First-principles data

hydroxylated α-Al2O3(0001) slab carrying 15.3 bridging OH groups per square nanometer of surface, adsorbed product of the step Ru(dmbd)(CO)3 → Ru(dmbd)(CO)2* + CO (dmbd = 2,3-dimethylbutadiene), areal coverage of 0.73 per square nanometer | r2SCAN on r2SCAN+rVV10 geometries (remark: the product may have lower forms) | ΔE_vac relative to the adsorbate-free surface 0.08 eV
amorphous HfO2 with 6.7 OH per nm², intact adsorbed SiMe3Cl, coverage 0.84 per nm² | r2SCAN on r2SCAN+rVV10 geometries (remark: one small patch, and a learned potential made the glass) | ΔE_vac relative to the adsorbate-free surface -0.37 eV
clean p(2×2)-reconstructed Si0.5Ge0.5(100) surface with asymmetric dimers, reacted SiMe3Cl (split into C3H9Si (on Ge) and Cl (on Si)), areal coverage of 0.82 per square nanometer | r2SCAN on r2SCAN+rVV10 geometries (remark: one random arrangement of the alloy; other products may be lower) | ΔE_vac relative to the adsorbate-free surface -0.33 eV
a-SiO2 with OH coverage of 4.1 nm⁻², adsorbed product of the step O-H* + (O)2GaEt* → (O)3Ga* + C2H6 (earlier: GaEt3 binds at O-H and loses Et as C2H6, then the grafted group loses Et as C2H6 to another O-H), areal coverage of 0.69 per square nanometer | r2SCAN on r2SCAN+rVV10 geometries (remark: one small patch, and a learned potential made the glass; the surface is metastable, as it has a lower form; the product may have lower forms) | ΔE_vac relative to the adsorbate-free surface -0.20 eV
bare β-Si3N4(0001), reacted SiMe3(NMe2) (split into C4H11NSi (on N and Si), H (on N) and CH3 (on Si)), coverage 0.67 per nm² | r2SCAN on r2SCAN+rVV10 geometries (remark: the surface is metastable, as it has a lower form; other products may be lower) | ΔE_vac relative to the adsorbate-free surface -1.33 eV
bare Si(100) slab with p(2×2) dimer buckling, reacted CF3COOH (split into C2F3O2 (on Si) and H (on Si)), areal coverage of 0.85 per square nanometer | r2SCAN on r2SCAN+rVV10 geometries (remark: other products may be lower) | ΔE_vac relative to the adsorbate-free surface 0.40 eV
a-InGaZnO4 with OH coverage of 6.9 nm⁻², reacted Ta(NMe2)5 (turned into C10H31N5Ta (with H from the slab, on Ga and O)), areal coverage of 0.86 per square nanometer | r2SCAN on r2SCAN+rVV10 geometries (remark: one small patch, and a learned potential made the glass; the surface is metastable, as it has a lower form; other products may be lower) | ΔE_vac relative to the adsorbate-free surface -0.83 eV